Ir (#225), [001] step on the (110) surface, non-reconstructed (210) vicinal slab, 1 ML step height, 4.1 Å terrace width; LDA on rescaled PBEsol geometries (remark: rough, as it depends on the slab's thickness; such dipoles came out smaller than the few measured ones); dipole moment per step-edge period μ_step (positive for a work function decrease) -0.015 D
Pt (#225), [011] step on the (100) surface, non-reconstructed (7 -1 1) vicinal slab, 1 ML step height, 9.7 Å terrace width; LDA on rescaled PBEsol geometries (remark: such dipoles came out smaller than the few measured ones); dipole moment per step-edge period μ_step (positive for a work function decrease) 0.048 D